Simulation summary

According to DFT (r2SCAN), Ba3Sc2Ir2O12 (space group Pn-3m) has a shear modulus of 93 GPa and a Young's modulus of elasticity of 232 GPa.

According to DFT (r2SCAN), CuZnFe2S4 (space group I-42m) has a shear modulus of 27 GPa and a Young's modulus of elasticity of 72 GPa.

According to DFT (r2SCAN), Mg2Ti3N5 (space group R-3m) has a shear modulus of 179 GPa and a Young's modulus of elasticity of 427 GPa.

At the DFT (r2SCAN) level, Mg16Cr3S19 (space group R3) shows a shear modulus of 57 GPa and a Young's modulus of elasticity of 138 GPa.